First-principles data

bare Ir(111) surface, C atom (bonded to 3 H and N; one of 6 alike) of intact adsorbed SiH(NMe2)3, coverage 0.98 × 10¹⁴ cm⁻² by r²SCAN on r²SCAN+rVV10 geometries (remark: at best metastable, as a reacted form is lower) -> Bader charge on C in the ground state 0.34 e, final-state Bader charge of C, including the core-hole charge -0.76 e, gain in QTAIM electron population of the adsorbate due to the core hole (exaggerates the charge transfer) 0.41, range of initial-state C 1s core-level shifts among like atoms (max − min) 0.14 eV
an O vacancy holding one H in amorphous In-Ga-Zn oxide (In:Ga:Zn = 3:1:1), charge +1, with H bonded to Ga at 1.59 Å, In at 2.17 Å, and 2.72 Å from the nearest O by DFT (r2SCAN) (remark: a learned potential made the glass; this method's wavenumbers just missed their lab check) -> largest harmonic wavenumber of the hydrogen vibrations 1742 cm-1, Bader charge of the hydrogen atom -0.45 e
F_i in amorphous InGaZnO₄, charge state -1, fluoride ion, bond lengths F–Zn 2.11 Å, F–In 2.25 and 2.26 Å by DFT (r2SCAN) (remark: a learned potential made the glass) -> maximum harmonic wavenumber ν̃_max of the defect atoms, host held fixed 367 cm-1, net atomic charge of that F from Bader analysis -0.81 e
bare Mo(110) surface, C atom (bonded to H and 2 C, and to Mo of the surface; C-C 1.44 to 1.46 Å, C-surface Mo 2.46 Å) of intact adsorbed PhSH, coverage 0.89 × 10¹⁴ cm⁻² by RPBE ΔSCF on r²SCAN+rVV10 geometries (remark: not checked against measurements; at best metastable, as a reacted form is lower) -> core-level C 1s binding-energy shift (relative to C bonded to H and 2 C in gaseous PhSH, 1.39 and 1.40 Å from its heavy neighbours, after adding the adsorbate-free surface's work function) -0.89 eV
5-atom rhodium nucleus on α-cristobalite SiO₂(101) bearing 4.9 single (non-geminal) silanols per nm², lowest-energy geometry found, no chemical reaction with the support by rev-vdW-DF2 (remark: the same calculation in r2SCAN+rVV10 missed its lab check; may include a change of the surface itself; rests on an intact structure that is metastable against reacting with the surface; a cluster changed between flat and heaped in this method) -> cluster binding energy per atom vs. separated adatoms on the surface (positive = bound) 1.93 eV, detachment energy of one atom to an isolated adatom 2.68 eV, formation energy per atom relative to the bulk metal 2.75 eV, mean adsorption energy per atom relative to free atoms (positive = exothermic) 3.36 eV, fragmentation energy, N → 3 + 2 atoms, both fragments adsorbed 3.85 eV
O-vacancy defect in an a-In-Ga-O film composition of In:Ga = 3:1 (atomic), number of atoms: 180, sample index: 4 by hybrid DFT (HSE06) (remark: a learned potential made the glass; not checked against measurements; the highest saddle's energy is only estimated; corrected for the glass's own relaxation; a lower path may be missing) -> effective long-range hopping barrier with the deepest site as energy zero, charge +2 1.08 eV
rhombohedral molybdenum disulphide, Sn incorporated on the Mo sublattice by DD-RSH-CAM -> no-phonon line energy for hole trapping by the defect in charge state -2 0.80 eV, structural relaxation energy after a defect of charge -2 captures a hole 0.05 eV, peak emission energy Eem for hole capture at charge -2 (if radiative) 0.75 eV, spectral width of the emission at T = 300 K (h⁺ capture, initial q = -2) 0.12 eV
bare W(110), reaction [S]* + Zr(NMe2)4 → NMe2* + [S]Zr(NMe2)3* (Zr(NMe2)4 = tetrakis(dimethylamido)zirconium) at a full inhibitor layer of butanethiol (bound by BuSH → C4H9* + S* + ½ H2; 2.7 per nm²), 1.48 nm² cell, gas at 10 Pa by transition-state theory on r²SCAN+rVV10 (remark: not checked against measurements; from a constrained structure, not a true saddle; the product can fall back, so it assumes a further step that takes 1 s; with estimated vibrations) -> base-10 logarithm of the per-site net rate in s⁻¹ at 150 °C, assuming no competing reactions -15.5, base-10 logarithm of the per-site net rate in s⁻¹ at 250 °C, assuming no competing reactions -16.5, base-10 logarithm of the per-site net rate in s⁻¹ at 350 °C, assuming no competing reactions -17.1
Zr₅CSb₃ [P6₃/mcm, no. 193], after r2SCAN structural relaxation by PBEsol + Boltzmann transport with a constant mean free path (remark: the same calculation in r2SCAN missed its lab check) -> ordinary Hall coefficient R0 at 295 K in a weak field parallel to a (negative for electron-like carriers) -4.64 ×10⁻¹⁰ m³/C, low-field ordinary RH (295 K, H ∥ c) -6.64 ×10⁻¹⁰ m³/C, ordinary Hall coefficient R0 in the weak-field limit at 295 K, averaged over directions (negative for electron-like carriers) -5.30 ×10⁻¹⁰ m³/C
SiH₃Cl(ads) → SiH₃(ads) + Cl(ads) on CoSi₂(110) with mixed Co/Si termination by harmonic transition-state theory on r²SCAN+rVV10//rev-vdW-DF2 (remark: the same calculation in rev-vdW-DF2 missed its lab check on barriers; it probably has a faster way to split) -> log10 of the forward rate constant in s⁻¹ at 200 °C 8.3, log10 of the forward rate constant in s⁻¹ at 300 °C 9.1, log10 of the forward rate constant in s⁻¹ at 400 °C 9.6, log10 of the reverse rate coefficient in s⁻¹ per surface site at 300 °C, for unit coverages of the reacting species 0.0, log10 of the fraction of gas-phase collisions with the surface that lead to reaction at 300 °C -2.2
AlN (aluminum nitride) [P6₃mc, no. 186], ordered alloy with B substituting for 1 of 8 Al atoms, hexagonal wurtzite, P3m1-symmetric Al₇BN₈ simulation cell with no net charge by DFT (r2SCAN) -> lattice constant a_avg expressed for the parent unit cell 3.048 Å, mean c lattice constant per host cell 4.864 Å, (V_alloy − V_host) per B atom -9.6 Å³
fcc copper, Au on a lattice site by DFT (r2SCAN) (remark: the same calculation in PBEsol missed its lab check) -> trace of the relaxation volume tensor 7.0 Å³, strain derivative of the formation energy under tensile biaxial strain in the (111) plane -92 meV/%, ∂E_form/∂ε for [100] uniaxial loading with free lateral relaxation, tensile strain positive -12 meV/%
glassy AlOF, reaction Al(NH3)* + 3 F* → Al vacancy + AlF3(NH3)(g) at a top Al atom (originally bonded to 4 F and 2 O), rebuilt surface, 1.39 nm² simulation cell by RPBE//r²SCAN+rVV10 (remark: not checked against measurements; a state may be metastable; one site of one small amorphous model) -> ΔE_des of the etch product 2.06 eV
SiCl₂I adsorbed on NiSi(111) exposing both Ni and Si atoms by rev-vdW-DF2 -> nearest surface Ni distance from adsorbate Si 2.19 Å, nearest surface Si distance from adsorbate I 2.69 Å, longest Cl-Si bond length in the adsorbate 2.09 Å, length of the Si–I bond in the adsorbed state 2.75 Å
wurtzite-structure GaN containing 25 at.% calcium and 25 at.% germanium relative to total cations, zero stress, one Ga₂₄Ca₁₂Ge₁₂N₄₈ special quasirandom structure (SQS) by DFT (LDA) (remark: not checked against measurements) -> longitudinal wave velocity along the c axis at constant electric displacement 6.98 km s⁻¹
non-crystalline In–Ga–Zn oxide with [In]:[Ga]:[Zn] = 5:1:3, O atom (bonded to 3 In and 1 Zn; 3.23 Å from the defect) at an O vacancy (charge 0; the missing O was bonded to 2 In and 1 Zn; nearest metals In at 1.4 Å, In at 2.1 Å, Zn at 2.2 Å, In at 3.2 Å and Zn at 3.3 Å) by LAK on r²SCAN geometries (remark: such values missed their lab check; a learned potential made the glass) -> oxygen-17 quadrupolar coupling C_Q -2.01 MHz
bare TiN(100), reaction [C2H3O2]* + Ru(chd)(CO)3 → [C2H3O2]Ru(chd)(CO)2* + CO (Ru(chd)(CO)3 = tricarbonyl(1,3-cyclohexadiene)ruthenium) at a full inhibitor layer of acetic acid (bound by AcOH → C2H3O2* + ½ H2; 5.6 per nm²), 1.78 nm² cell by r²SCAN+rVV10 (remark: not checked against measurements; from a constrained structure, not a true saddle; its electronic state is in doubt) -> activation energy Ea referenced to the adsorbed state 4.09 eV
hydrogen-passivated silicon (001) 2×1 surface at +1.5% strain parallel to the surface, reaction C (second layer) + Si (top layer) → C (top layer) + Si (second layer) (direct exchange between the top two layers; the two bonded atoms swap places directly, with no adatom or vacancy to help), A = 2.44 nm² per surface cell by RPBE//r²SCAN+rVV10 (remark: not checked against measurements) -> activation energy 2.99 eV, activation energy of the reverse reaction 3.56 eV
pristine Ru(0001), trichloro(cyclopentadienyl)hafnium adsorbed on a full inhibitor layer of (dimethylamino)trimethylsilane (bound by SiMe3(NMe2) → SiC5H14N* + ½ H2; 1.9 per nm²), 1.57 nm² surface unit cell, gas-phase pressure of 10 Pa by transition-state theory on rev-vdW-DF2//r²SCAN+rVV10 (remark: not checked against measurements; it binds more strongly between the inhibitors; rates may be too high at low temperature; with estimated vibrations) -> log10 of the equilibrium fractional coverage by the intact molecule at 250 °C, ignoring reactions -10.4
aqueous [Ni(CHN4)(H2O)5]⁺, octahedral, triplet, ligand bound by 1 ring N; ligand, in any protonation state: tetrazolate by B3LYP-D4/C-PCM with no outer waters -> largest harmonic wavenumber 3822 cm-1
CH₃CH on Si-terminated Mo₅Si₃(110) by RPBE//rev-vdW-DF2 (remark: the same calculation in rev-vdW-DF2 missed its lab check) -> E_f (vs. CH₄(g), H₂(g)) 1.74 eV
product adduct of the vapor-phase abstraction step RuF₅ + SiH₃ → RuF₄ + SiH₃F, quintet by r²SCAN-D4//ωB97X-D3(BJ) (remark: not checked against measurements) -> enthalpy minus the summed enthalpies of the isolated reactants, all at 298 K -365.0 kJ/mol
P42/nmc ZrO₂ containing 6.25 cation% Si and non-compensating O vacancies on 1.56% of the O sublattice, zero stress, one Zr₃₀Si₂O₆₃ special quasirandom structure (SQS) by r²SCAN+rVV10 (remark: not checked against measurements) -> shortest lattice parameter of the pseudocubic cell 5.060 Å, intermediate axis length of the pseudocubic unit cell 5.067 Å, maximum pseudocubic lattice parameter 5.181 Å
the gas-phase reaction Ir(allyl)(CO)3 → Ir(allyl)(CO)2 + CO by a collision-limit estimate on ωB97M(2)//PBE0-D3(BJ) (remark: not checked against measurements) -> log10 of an upper bound on the high-pressure rate constant in s⁻¹ at 200 °C 9.5, log10 of an upper bound on the high-pressure rate constant in s⁻¹ at 300 °C 11.0, log10 of an upper bound on the high-pressure rate constant in s⁻¹ at 400 °C 12.0
Si(100)-(2×1), with one H on each dimer atom, reaction Si-H* + MoOF4 → Si-(MoOF4·H)*, 1.18 nm² cell by optB88-vdW//r²SCAN+rVV10 (remark: not checked against measurements) -> E(adsorbed products) − E(separated reactants) -0.07 eV
B4 zinc(II) oxide, missing Zn atom, net spin moment: 1 μB for charge -1, 0 μB for charge -2 by HSE06 + one-dimensional multiphonon theory (remark: the carrier changes its orbital on the way; such values missed their lab check badly, and real capture can be far faster) -> electron-capture cross section of the -1 charge state at 300 K, direct multiphonon process 4.6e-19 cm², electron-capture cross section of the -1 charge state at 150 K, direct multiphonon process 4.9e-20 cm², electron-capture cross section of the -1 charge state at 450 K, direct multiphonon process 1.4e-18 cm², electron capture coefficient Cn at 300 K by direct multiphonon capture, initial charge state -1 1.1e-11 cm³/s, local Arrhenius activation energy of the electron-capture cross-section σn at about 300 K, trap charge -1 before capture 0.08 eV
adsorbate-free In₂O₃(111) in the bixbyite structure, surface In atom (bonded to 5 O, and to O of the adsorbate; 1.3 Å below the adsorbate-free surface's top heavy atom; one of 2 alike) beside the adsorbed product of the step MoO2Cl2 → MoO2Cl* + Cl*, coverage 0.56 × 10¹⁴ cm⁻² by PBEsol ΔSCF on r²SCAN+rVV10 geometries (remark: its lab check passed, but had no case like this; the product may have lower forms) -> In 3d5/2 binding energy shift relative to the substrate peak 0.08 eV
Pd in place of one Al atom 2.1 Å below the Al/Ni-terminated NiAl(110) surface by RPBE on rescaled rev-vdW-DF2 geometries (remark: the same calculation in rev-vdW-DF2 missed its lab check on pure metals) -> formation energy of substitutional Pd on the Al site (referenced to the elemental solids) 0.96 eV, E_segr from a like site at 4.2 Å depth to this site (negative if exothermic) 0.18 eV
removal of one chlorine atom from an isolated TiF₂Cl molecule to leave TiF₂ by PBE0-D3(BJ)//ωB97X-D3(BJ) (remark: not checked against measurements) -> energy required to break the bond at T = 0 K 4.75 eV
bcc Mo(110) / P63/mmc Al3Ir(11-20) junction, lowest layer listed first, 9 and 1 surface cells matched, strain within 2.8%, close-packed rows parallel by LAK + Landauer transport (remark: the same calculation in r2SCAN missed its lab check on sharp joins of pure metals; an idealized interface) -> resistance-area product 6.78 fΩ m², average reflection probability R for electrons incident from the lower Mo side 90.6 %, average reflection probability of electrons arriving from the overlying Al₃Ir 58.8 %, conductance per area from the Landauer formula 0.1101 ×10¹⁵ S/m²
rutile TiO2, (110) film at +0.5% biaxial strain, space group Imma, the ideal rutile cell's axes a ≤ b, single domain at 0 K and fixed strain by r²SCAN+rVV10 with PBEsol's Born charges and ε∞ (remark: this method missed its lab check; its symmetry isn't settled; undoped rutile TiO2 comes out much too soft) -> smallest principal static dielectric constant εs,min 215, principal static dielectric constant ε2 (ε1 ≤ ε2 ≤ ε3) 252, largest principal zero-frequency dielectric constant 530
amorphous HfO₂ surface at a coverage of 6.7 OH per nm², O atom (bonded to H and C; donating an H bond to O) of intact adsorbed acetylacetone (enol), coverage 0.84 × 10¹⁴ cm⁻² by r²SCAN+rVV10 (remark: one small patch, and a learned potential made the glass) -> d(O–H) 0.99 Å, d(O–C) 1.32 Å, donated H-bond length (H···O) 1.75 Å, height above the topmost non-hydrogen atom of the adsorbate-free surface -0.8 Å